According to GGA-PBEsol, SiTa (space group #119) has a heat of formation of 0.10 eV per atom. At the GFN1-xTB (tight binding) level, Al2GaP3 (space group #8) shows a cell volume per atom of 21.8 A^3/atom. According to PW91, Hf2AuAl3 (space group #166) (+2.4% biaxial strain in the (11-20) plane) has a calculated Eg of 0.00 eV. At the GGA-PBE level, FeCo2Ni (space group #123) (+2% uniaxial strain along [100]) shows an average DOS within approximately ±0.2 eV of the Fermi level of 0.927 states/eV per atom, a degree of spin polarisation around EF of -48.73 % and a largest on-site spin moment of 2.521 Bohr magnetons. At the GGA-PBE level, Ce2Pt2CdPb (space group Cm) (+3% biaxial strain in the (001) plane) shows a net spin moment of 0.23 μB per atom. At the PBE+D4 level, elemental sulfur (S) (space group #152) (+2.4% biaxial strain in the (11-20) plane, other dimensions held) shows a min. optical phonon freq. at Γ (imag. as negative) of 131.9 1/cm. At the LDA level, titanium orthosilicate (TiSiO4) (space group #65) shows a cell volume per atom of 8.9 A^3/atom. At the GGA-PBEsol level, BaCaCr2O6 (space group #123) (-3% biaxial strain in the (001) plane) (remark: not the ground state; doubtful) shows a net spin moment of 0.37 μB per atom.